Calculated properties

Calculations on YLuO$_{3}$ (space group Pnma) with r²SCAN+D3(BJ) (remark: without LO-TO splitting) yield a maximum zone-center phonon frequency (no LO-TO splitting) of 663 cm^-1.
With PBE0, we obtain for silver aluminium selenide (space group P3m1) (remark: without LO-TO splitting) a maximum zone-center phonon frequency (no LO-TO splitting) of 368 cm^-1.
Calculations on Rb$_{5}$AuO$_{2}$Te (space group P4/mmm) with HISS (remark: without LO-TO splitting) yield a maximum zone-center phonon frequency (no LO-TO splitting) of 610 cm^-1.
Calculations on NbRuCu$_{4}$ (space group F$\bar{4}$3m) with HSE06 hybrid DFT (remark: without LO-TO splitting) yield a maximum zone-center phonon frequency (no LO-TO splitting) of 385 cm^-1.
With HSE06 hybrid DFT, we obtain for δ-AuSn (ε$_{biax}$ = +1.2% in the (0001) plane) (remark: without LO-TO splitting) a maximum zone-center phonon frequency (no LO-TO splitting) of 158 cm^-1.
Calculations on NiAl$_{7}$ (space group C2/m) with PET-OMat-S (machine-learned potential) (remark: without LO-TO splitting) yield a maximum zone-center phonon frequency (no LO-TO splitting) of 385 cm^-1.
Calculations on GaBiO$_{4}$ (space group Cmmm) with DFT (PBEsol) (remark: without LO-TO splitting) yield a maximum zone-center phonon frequency (no LO-TO splitting) of 675 cm^-1.
With DFT-LDA, we obtain for lead monoxide (space group Pnma) (under 3 GPa pressure) (remark: without LO-TO splitting) a maximum zone-center phonon frequency (no LO-TO splitting) of 507 cm^-1.
Calculations on Li$_{3}$UO$_{4}$ (space group I4/mmm) with PET-OMat-S (machine-learned potential) (remark: without LO-TO splitting) yield a maximum zone-center phonon frequency (no LO-TO splitting) of 592 cm^-1.
Calculations on CsCaAt3 (space group P63/mmc) with r²SCAN+D3(BJ)-ATM (remark: without LO-TO splitting) yield a maximum zone-center phonon frequency (no LO-TO splitting) of 230 cm^-1.
With PET-MAD-S 1.6 (machine-learned potential), we obtain for Mg$_{3}$Zr$_{2}$ (space group R$\bar{3}$m) (biaxially strained by +3% in the (0001) plane, cell otherwise fixed) (remark: without LO-TO splitting) a maximum zone-center phonon frequency (no LO-TO splitting) of 230 cm^-1.
With r2SCAN meta-GGA, we obtain for Ga3AlPAs3 (space group Pmm2) (-1.5% uniaxial strain along [010]) (remark: without LO-TO splitting) a maximum zone-center phonon frequency (no LO-TO splitting) of 422 cm^-1.
With HSE06 hybrid DFT, we obtain for Mo3Mn (space group Cmmm) (remark: doubtful; without LO-TO splitting) a maximum zone-center phonon frequency (no LO-TO splitting) of 263 cm^-1.
With GFN1-xTB (tight binding), we obtain for ordered AlP$_{0.25}$As$_{0.75}$ (space group P$\bar{4}$m2) (remark: without LO-TO splitting) a maximum zone-center phonon frequency (no LO-TO splitting) of 409 cm^-1.
Calculations on WFe$_{3}$Si$_{2}$ (space group P4/mmm) (-0.75% uniaxial strain parallel to [100]) with r2SCAN meta-GGA (remark: without LO-TO splitting) yield a maximum zone-center phonon frequency (no LO-TO splitting) of 472 cm^-1.
Calculations on LiVI$_{3}$ (space group P6$_{3}$/mmc) with r2SCAN meta-GGA (remark: not the ground state; without LO-TO splitting) yield a maximum zone-center phonon frequency (no LO-TO splitting) of 234 cm^-1.